Formula & System & Theory & Remark & Result \\
\hline
a-In-Zn-O (cation ratio In:Zn = 1:2) & O atom (bonded to 2 In and 2 Zn at 1.96 to 2.21 Å), no defects, quench #3 & LAK on r²SCAN geometries & such values missed their lab check; a learned potential made the glass & electric quadrupole coupling constant C_Q of the O-17 nucleus 2.04 MHz \\
amorphous oxide with a metal composition of In:Ga:Zn = 1:2:1 & O atom (bonded to 2 Ga and 1 Zn; 2.91 Å from the defect) at an O vacancy holding one H (charge +1; as H on metal; the missing O was bonded to 1 In and 2 Ga; nearest metals Ga at 1.8 Å, Ga at 2.2 Å, In at 3.3 Å, In at 3.4 Å and Ga at 3.5 Å) & HSE06 on r²SCAN geometries & such values missed their lab check; a learned potential made the glass & electric quadrupole coupling constant C_Q of the O-17 nucleus 5.84 MHz \\
non-crystalline Ga$_{2}$O$_{3}$ & O atom (bonded to 3 Ga at 1.81 to 2.21 Å), no defects, quench #7 & LAK on r²SCAN geometries & such values missed their lab check; a learned potential made the glass & electric quadrupole coupling constant C_Q of the O-17 nucleus 3.98 MHz \\
a-In-Ga-O (cation ratio In:Ga = 2:1) & O atom (bonded to 2 In and 1 Ga at 1.84 to 2.32 Å), no defects, quench #5 & LAK on r²SCAN geometries & such values missed their lab check; a learned potential made the glass & electric quadrupole coupling constant C_Q of the O-17 nucleus 3.36 MHz \\
amorphous In2O3 & O atom (bonded to 4 In; 2.85 Å from the defect) at interstitial H (charge -1; as a hydroxyl; nearest metals In at 2.6 Å, In at 2.7 Å, In at 2.7 Å, In at 2.7 Å and In at 2.9 Å) & r2SCAN & such values missed their lab check; a learned potential made the glass; it may ionize in a larger cell; metals trap two of the electrons, and in HSE06 such forms are almost never as stable as charge +1 & electric quadrupole coupling constant C_Q of the O-17 nucleus 1.32 MHz; EFG asymmetry parameter η 0.58 \\
amorphous oxide with a metal composition of In:Ga:Zn = 3:1:1 & O atom (bonded to 3 In and 1 Zn; 2.53 Å from the defect) at interstitial H (charge -1; as a hydroxyl; nearest metals Zn at 2.4 Å, In at 2.6 Å, Ga at 2.6 Å, In at 2.7 Å and In at 2.9 Å) & HSE06 on r²SCAN geometries & such values missed their lab check; a learned potential made the glass; metals trap two of the electrons, and in HSE06 such forms are almost never as stable as charge +1; includes a lasting rearrangement of the glass & electric quadrupole coupling constant C_Q of the O-17 nucleus -2.32 MHz \\
a-In-Ga-O (cation ratio In:Ga = 1:2) & O atom (bonded to 2 In and 2 Ga; to 2 In and 1 Ga without the defect; 2.64 Å from the defect) at an O vacancy holding two H (charge +2; as one H on metal and a hydroxyl; the missing O was bonded to 3 Ga; nearest metals Ga at 2.0 Å, Ga at 2.1 Å, Ga at 2.3 Å, Ga at 2.8 Å and Ga at 3.1 Å) & LAK on r²SCAN geometries & such values missed their lab check; a learned potential made the glass & electric quadrupole coupling constant C_Q of the O-17 nucleus 3.54 MHz \\
amorphous In-Zn oxide (In:Zn = 2:1) & O atom (bonded to 4 In at 2.16 to 2.36 Å), defect-free, quenched sample 6 & LAK on r²SCAN geometries & such values missed their lab check; a learned potential made the glass & electric quadrupole coupling constant C_Q of the O-17 nucleus -1.96 MHz \\
amorphous oxide with a metal composition of In:Ga:Zn = 4:1:1 & O atom (bonded to 2 In and 1 Ga; 3.04 Å from the defect) at an O vacancy holding one H (charge +1; as H on metal; the missing O was bonded to 3 In; nearest metals In at 2.1 Å, In at 2.3 Å, In at 2.5 Å, In at 3.1 Å and In at 3.2 Å) & LAK on r²SCAN geometries & such values missed their lab check; a learned potential made the glass & electric quadrupole coupling constant C_Q of the O-17 nucleus 4.35 MHz \\
a-Ga-Zn-O (cation ratio Ga:Zn = 5:1) & O atom (bonded to 3 Ga; 3.02 Å from the defect) at an O vacancy (charge +2; the missing O was bonded to 3 Ga; nearest metals Ga at 1.8 Å, Ga at 2.0 Å, Ga at 2.4 Å, Ga at 3.2 Å and Ga at 3.2 Å) & LAK on r²SCAN geometries & such values missed their lab check; a learned potential made the glass; the sign means little, as η is near 1 & electric quadrupole coupling constant C_Q of the O-17 nucleus 4.44 MHz \\
a-In-Zn-O (cation ratio In:Zn = 1:5) & O atom (bonded to 2 In and 1 Zn; 3.46 Å from the defect) at interstitial H (charge -1; as a hydroxyl; nearest metals Zn at 2.5 Å, Zn at 2.5 Å, Zn at 2.5 Å, Zn at 2.6 Å and Zn at 3.1 Å) & r2SCAN & such values missed their lab check; a learned potential made the glass; it may ionize in a larger cell; metals trap two of the electrons, and in HSE06 such forms are almost never as stable as charge +1 & electric quadrupole coupling constant C_Q of the O-17 nucleus 4.24 MHz; EFG asymmetry parameter η 0.80 \\
amorphous oxide with a metal composition of In:Ga:Zn = 2:1:3 & O atom (bonded to 2 In and 1 Ga; 2.85 Å from the defect) at interstitial H (charge -1; as a hydroxyl; nearest metals Zn at 2.4 Å, Zn at 2.5 Å, Ga at 2.5 Å, In at 2.8 Å and Ga at 3.0 Å) & LAK on r²SCAN geometries & such values missed their lab check; a learned potential made the glass; metals trap two of the electrons, and in HSE06 such forms are almost never as stable as charge +1; includes a lasting rearrangement of the glass & electric quadrupole coupling constant C_Q of the O-17 nucleus 5.64 MHz \\
amorphous In-Ga-Zn oxide (In:Ga:Zn = 5:1:3) & O atom (bonded to 2 In and 2 Zn; 2.98 Å from the defect) at an O vacancy (charge 0; the missing O was bonded to 3 In and 1 Zn; nearest metals Zn at 1.7 Å, In at 2.0 Å, In at 2.2 Å, In at 2.8 Å and Zn at 3.0 Å) & r2SCAN & such values missed their lab check; a learned potential made the glass; it may ionize in a larger cell & electric quadrupole coupling constant C_Q of the O-17 nucleus 4.46 MHz; EFG asymmetry parameter η 0.84 \\
a-Ga-Zn-O (cation ratio Ga:Zn = 1:2) & O atom (bonded to 4 Zn; 3.20 Å from the defect) at interstitial H (charge +1; as a hydroxyl; nearest metals Ga at 2.5 Å, Zn at 2.5 Å, Zn at 2.8 Å, Ga at 3.0 Å and Zn at 3.3 Å) & HSE06 on r²SCAN geometries & such values missed their lab check; a learned potential made the glass; includes a lasting rearrangement of the glass & electric quadrupole coupling constant C_Q of the O-17 nucleus -2.25 MHz \\
amorphous In-Zn oxide (In:Zn = 1:3) & O atom (neighbours Zn at 1.90 Å (which has 3 O), Zn at 1.95 Å (4 O), Zn at 2.02 Å (4 O), Zn at 2.16 Å (5 O); 2.62 Å from the defect) at an O vacancy holding one H (charge -1; as H on metal; the missing O was bonded to 2 In and 1 Zn; nearest metals Zn at 1.9 Å, In at 2.1 Å, In at 2.2 Å, Zn at 2.6 Å and Zn at 2.9 Å) & r2SCAN & such values missed their lab check; a learned potential made the glass; it may ionize in a larger cell; metals trap two of the electrons, and in HSE06 such forms are almost never as stable as charge +1 & electric quadrupole coupling constant C_Q of the O-17 nucleus 2.72 MHz; EFG asymmetry parameter η 0.38 \\
amorphous Ga-Zn oxide (Ga:Zn = 1:1) & O atom (bonded to 1 Ga and 2 Zn; 3.22 Å from the defect) at an O vacancy (charge 0; the missing O was bonded to 2 Ga and 1 Zn; nearest metals Ga at 1.2 Å, Ga at 1.7 Å, Zn at 2.7 Å, Ga at 3.1 Å and Zn at 3.3 Å) & r2SCAN & such values missed their lab check; a learned potential made the glass & electric quadrupole coupling constant C_Q of the O-17 nucleus 4.68 MHz; EFG asymmetry parameter η 0.51 \\
amorphous In-Ga-Zn oxide (In:Ga:Zn = 1:4:1) & O atom (bonded to 1 In and 2 Ga; 3.24 Å from the defect) at an O vacancy (charge 0; the missing O was bonded to 2 Ga and 1 Zn; nearest metals Ga at 1.5 Å, Ga at 1.6 Å, Zn at 2.2 Å, Zn at 3.6 Å and Zn at 3.6 Å) & r2SCAN & such values missed their lab check; a learned potential made the glass & electric quadrupole coupling constant C_Q of the O-17 nucleus 5.72 MHz; EFG asymmetry parameter η 0.35 \\
amorphous In-Ga-Zn oxide (In:Ga:Zn = 5:1:6) & O atom (bonded to 1 In and 3 Zn; 2.65 Å from the defect) at interstitial H (charge -1; as a hydroxyl; nearest metals Zn at 2.3 Å, Zn at 2.4 Å, Zn at 2.5 Å, In at 2.9 Å and Zn at 2.9 Å) & LAK on r²SCAN geometries & such values missed their lab check; a learned potential made the glass; it may ionize in a larger cell; metals trap two of the electrons, and in HSE06 such forms are almost never as stable as charge +1; includes a lasting rearrangement of the glass & electric quadrupole coupling constant C_Q of the O-17 nucleus -1.50 MHz \\
a-In-Ga-O (cation ratio In:Ga = 1:1) & O atom (bonded to 2 In and 1 Ga at 1.85 to 2.17 Å), no defects, quench #5 & r²SCAN with semicore states & such values missed their lab check; a learned potential made the glass & electric quadrupole coupling constant C_Q of the O-17 nucleus 5.94 MHz \\
a-Ga-Zn-O (cation ratio Ga:Zn = 1:5) & O atom (bonded to 1 Ga and 3 Zn; 3.53 Å from the defect) at interstitial H (charge -1; as a hydroxyl; nearest metals Zn at 2.3 Å, Zn at 2.3 Å, Zn at 2.4 Å, Zn at 2.6 Å and Zn at 2.9 Å) & r2SCAN & such values missed their lab check; a learned potential made the glass; it may ionize in a larger cell; metals trap two of the electrons, and in HSE06 such forms are almost never as stable as charge +1; includes a lasting rearrangement of the glass & electric quadrupole coupling constant C_Q of the O-17 nucleus -1.31 MHz; EFG asymmetry parameter η 0.68 \\
a-Ga-Zn-O (cation ratio Ga:Zn = 2:1) & O atom (bonded to 2 Ga and 1 Zn at 1.81 to 2.04 Å), no defects, quench #8 & LAK on r²SCAN geometries & such values missed their lab check; a learned potential made the glass & electric quadrupole coupling constant C_Q of the O-17 nucleus 4.86 MHz \\
amorphous In-Ga-Zn oxide (In:Ga:Zn = 3:1:2) & O atom (bonded to 1 In, 1 Ga and 1 Zn; 3.33 Å from the defect) at interstitial H (charge -1; as H on metal; nearest metals Ga at 1.7 Å, In at 1.9 Å, In at 2.3 Å, Zn at 3.2 Å and Ga at 3.5 Å) & HSE06 on r²SCAN geometries & such values missed their lab check; a learned potential made the glass; usually not the lowest form at this charge & electric quadrupole coupling constant C_Q of the O-17 nucleus 3.79 MHz \\
a-In-Zn-O (cation ratio In:Zn = 5:1) & O atom (bonded to 3 In and 1 Zn; 3.52 Å from the defect) at interstitial H (charge +1; as a hydroxyl; nearest metals Zn at 2.5 Å, In at 2.6 Å, In at 2.6 Å, In at 3.0 Å and Zn at 3.2 Å) & LAK on r²SCAN geometries & such values missed their lab check; a learned potential made the glass & electric quadrupole coupling constant C_Q of the O-17 nucleus -2.97 MHz \\
amorphous In-Ga-Zn oxide (In:Ga:Zn = 3:2:1) & O atom (bonded to 4 In; 3.54 Å from the defect) at interstitial H (charge +1; as a hydroxyl; nearest metals Ga at 2.5 Å, In at 2.7 Å, Zn at 2.8 Å, Ga at 3.1 Å and In at 3.1 Å) & LAK on r²SCAN geometries & such values missed their lab check; a learned potential made the glass; includes a lasting rearrangement of the glass & electric quadrupole coupling constant C_Q of the O-17 nucleus -2.89 MHz \\